{"compound": "Ti3Te2", "space_group": "#139", "system": "sheet, 2 monolayers", "method": "vdW-DF-cx", "work function φ [eV]": 4.2}
{"compound": "BaCuSn", "space_group": "#12", "system": "(110) surface, 8.3 Å thick film", "method": "HSE", "work function φ [eV]": 2.5}
{"compound": "half-Heusler MgPdSb", "system": "(110) surface, 6.6 Å thick film", "method": "r²SCAN", "work function φ [eV]": 4.4}
{"compound": "PtCu4Ga", "space_group": "#164", "system": "(11-20) surface, 4.1 Å thick film", "method": "SG4", "work function φ [eV]": 4.5}
{"compound": "ScZrTi2P2", "space_group": "I4mm", "system": "(100) surface, 5.5 Å film", "method": "GGA-PBEsol", "work function φ [eV]": 3.6}
{"compound": "TaNb2Si2", "space_group": "#127", "system": "(100) surface, 6.7 Å thick film", "method": "r²SCAN", "work function φ [eV]": 4.3}
{"compound": "Ti4Ga5Sn", "space_group": "#83", "system": "(110) surface, 9.0 Å thick film", "method": "HSE", "work function φ [eV]": 3.6}
{"compound": "GaGe2Bi", "space_group": "#122", "system": "(110) surface, 8.5 Å thick film", "method": "HSEsol", "work function φ [eV]": 4.3}
{"compound": "Pd4Cu5", "space_group": "I4/mmm", "system": "(110) surface, 11.3 Å film", "method": "WC", "work function φ [eV]": 4.8}
{"compound": "Zr2AsN", "space_group": "#123", "system": "(110) surface, 10.1 Å thick film", "method": "GGA-PBEsol", "work function φ [eV]": 3.9}
{"compound": "MgAgZn2", "space_group": "#119", "system": "(100) surface, 8.2 Å thick film", "method": "MGGAC", "work function φ [eV]": 4.0}
{"compound": "β-niobium hemicarbide", "system": "(10-10) surface, 10.9 Å thick film", "method": "rev-vdW-DF2", "work function φ [eV]": 3.9}
{"compound": "Ir3Co", "space_group": "Imm2", "system": "(100) surface, 6.7 Å film", "method": "HSE12s", "remark": "doubtful", "work function φ [eV]": 4.5}
{"compound": "Fe2C", "space_group": "Pbcm", "system": "(010) surface, 4.9 Å film", "method": "HSE", "work function φ [eV]": 4.7}
{"compound": "CaSc4Zn5", "space_group": "P4/mmm", "system": "(101) surface, 6.6 Å film", "method": "HSE", "work function φ [eV]": 3.4}
{"compound": "La6CO5", "space_group": "#12", "system": "(010) surface, 5.5 Å thick film", "method": "r²SCAN+D3(BJ)-ATM", "work function φ [eV]": 2.5}
{"compound": "MoPt3Pd3", "space_group": "#176", "system": "(0001) surface, 9.0 Å thick film", "method": "optB88-vdW", "work function φ [eV]": 5.4}
{"compound": "CoNi2Zn", "space_group": "R-3m", "system": "(10-10) surface, 4.3 Å film", "method": "GGA-PBEsol", "work function φ [eV]": 4.7}
{"compound": "YSc2Te4", "system": "(001) film, ca. 13 Å thick, in the ordered crystal's own setting", "method": "r²SCAN", "work function φ [eV]": 4.7}
{"compound": "HfMoGe", "space_group": "#62", "system": "(001) surface, 12.4 Å thick film", "method": "r²SCAN", "work function φ [eV]": 4.4}
{"compound": "Mo3N2", "space_group": "#167", "system": "(10-11) surface, 4.2 Å thick film", "method": "HSE", "work function φ [eV]": 3.8}
{"compound": "Sc2NiGa", "space_group": "P4/mmm", "system": "(110) surface, 6.8 Å film", "method": "GGA-PBEsol", "work function φ [eV]": 3.8}
{"compound": "ScPdSi", "system": "(11-20) film, ~11 Å thick, indexed on the ordered crystal's axes, outermost Pd replaced by Ag", "method": "GGA-PBEsol", "work function φ [eV]": 4.4}
{"compound": "Zr2ZnIn", "space_group": "#139", "system": "(100) surface, 6.5 Å thick film", "method": "HSE", "work function φ [eV]": 3.7}
{"compound": "MgNiIn", "space_group": "#62", "system": "(100) surface, 8.5 Å thick film", "method": "HSE12s+SOC", "work function φ [eV]": 4.1}
{"compound": "Pt3SSe2Te3", "space_group": "#8", "system": "sheet, 2 monolayers", "method": "HSE", "remark": "doubtful", "work function φ [eV]": 5.6}
{"compound": "Hf2TaSSe5", "system": "neutral V(Se) (site 1 of 5) in a sheet, calculated in a cell of 27 atoms", "method": "BEEF-vdW", "work function φ [eV]": 5.1}
{"compound": "Ni4ZnAl3", "space_group": "#123", "system": "(110) surface, 4.0 Å thick film", "method": "SG4", "work function φ [eV]": 4.6}
{"compound": "Ba6NiAu", "space_group": "#163", "system": "(10-10) surface, 13.3 Å thick film", "method": "r²SCAN", "work function φ [eV]": 2.3}
{"compound": "half-Heusler ScNiBi", "space_group": "#216", "system": "(110) surface, 6.5 Å thick film", "method": "DFT-LDA", "remark": "doubtful", "work function φ [eV]": 4.1}
{"compound": "HfNbSn2S8", "system": "neutral V(S) (site 5 of 8) in a sheet, calculated in a cell of 36 atoms", "method": "GGA-PBEsol", "work function φ [eV]": 5.5}
{"compound": "NbPtGe", "space_group": "P-6m2", "system": "(11-20) surface, 12.9 Å film", "method": "HSE", "work function φ [eV]": 4.6}